β-gallium(III) oxide, complex of a substitutional S impurity at the O site and the O vacancy, 3-fold Ga-coordinated O site (mean distance 1.91 Å) and 3-fold Ga-coordinated O site (mean distance 1.91 Å), total magnetic moment 0 μB for q = +2 and 1 μB for q = +1, metastable configuration for q = +2 by HISS (remark: one charge is never the lowest (negative U); one vibration describes it poorly; the host also self-traps holes; such barriers missed their lab check, and real ones can be far lower) => hole capture barrier Eb (classical, CCD, initial charge state q = +1) 1.51 eV
4H-silicon carbide, complex of a C-on-Si antisite and a F interstitial defect, at a hexagonal (h) Si lattice site, total spin moment 1 μB in the 0 charge state and 0 μB in the -1 charge state, a metastable rather than ground state in the -1 charge state by HISS (remark: one charge is never the lowest (negative U); the pair isn't bound at some charges; from an extrapolated curve; such barriers missed their lab check, and real ones can be far lower) => hole capture barrier Eb (classical, CCD, initial charge state q = -1) 1.09 eV
diamond cubic Si (Fd-3m), Tc on Si's site, net spin 1 μB at charge 0 and 0 μB at charge -1 by HISS (remark: such barriers missed their lab check, and real ones can be far lower) => classical activation energy for electron capture at charge 0, from the CC diagram 1.08 eV, nonradiative electron capture barrier in the Marcus approximation, charge state 0 before capture 1.12 eV, Marcus activation energy for hole capture by the defect in charge state -1 1.78 eV
monoclinic hafnia (P21/c), complex of a substitutional C impurity at the O site and a substitutional La impurity at the Hf site, 3-coordinate O site, mean O–Hf bond length 2.08 Å, spin-only moments 1 μB (charge +2) and 2 μB (charge +1), charge +1 in a higher-lying local minimum by HSE (remark: it has rearranged away from the named sites; one charge is never the lowest (negative U); such barriers missed their lab check, and real ones can be far lower) => classical activation energy for electron capture at charge +2, from the CC diagram 0.12 eV, nonradiative electron capture barrier in the Marcus approximation, charge state +2 before capture 0.10 eV
monoclinic InGaZnO4 (IGZO) (P2/m), complex of a substitutional Al impurity at the Ga site and interstitial O, ordered-cation model, N↑ − N↓ equivalent to 1 μB at q = -1 and 0 μB at q = -2, q = -2 not in its lowest-energy configuration but a metastable one by r²SCAN (remark: one charge is never the lowest (negative U); the pair isn't bound at some charges; one vibration describes it poorly; such barriers missed their lab check, and real ones can be far lower) => classical activation energy for electron capture at charge -1, from the CC diagram 0.30 eV, nonradiative electron capture barrier in the Marcus approximation, charge state -1 before capture 0.19 eV, Marcus activation energy for hole capture by the defect in charge state -2 0.01 eV
α-quartz SiO2 (P3221), S on O's site next to Zr on Si's site, net spin 1 μB at charge +1 and 0 μB at charge 0 by r²SCAN (remark: it has rearranged away from the named sites; one vibration describes it poorly; such barriers missed their lab check, and real ones can be far lower) => hole capture barrier Eb (classical, CCD, initial charge state q = 0) 0.00 eV, Marcus activation energy for hole capture by the defect in charge state 0 0.00 eV
beta-silicon nitride, complex of a substitutional O impurity at the N site and the N vacancy, 3-fold Si-coordinated N site (mean distance 1.73 Å) and 3-fold Si-coordinated N site (mean distance 1.74 Å), total magnetic moment 0 μB for q = 0 and 1 μB for q = -1, metastable configuration for q = 0 by HISS (remark: from an extrapolated curve; such barriers missed their lab check, and real ones can be far lower) => classical activation energy for electron capture at charge 0, from the CC diagram 0.58 eV
cubic yttria, substitutional Bi impurity at the Y site, 6-fold O-coordinated Y site, mean distance 2.28 Å, total magnetic moment 0 μB for q = 0 and 1 μB for q = -1 by r²SCAN (remark: one charge is never the lowest (negative U); the host also self-traps holes; such barriers missed their lab check, and real ones can be far lower) => hole capture barrier Eb (classical, CCD, initial charge state q = -1) 1.82 eV, Marcus activation energy for hole capture by the defect in charge state -1 1.78 eV
c-indium(III) oxide, substitutional N impurity at the O site, spin-polarized, total moment 2 μB at charge state +3 and 1 μB at charge state +2 by DD-r2SCAN (remark: from an extrapolated curve; such barriers missed their lab check, and real ones can be far lower) => classical activation energy for electron capture at charge +3, from the CC diagram 0.01 eV
corundum (aluminum oxide), complex of a substitutional C impurity at the O site and the O vacancy, total magnetic moment 1 μB for q = +1 and 0 μB for q = 0, metastable configuration at q = +1 by r²SCAN (remark: such barriers missed their lab check, and real ones can be far lower) => classical activation energy for electron capture at charge +1, from the CC diagram 1.63 eV, nonradiative electron capture barrier in the Marcus approximation, charge state +1 before capture 1.41 eV, hole capture barrier Eb (classical, CCD, initial charge state q = 0) 0.86 eV, Marcus activation energy for hole capture by the defect in charge state 0 0.85 eV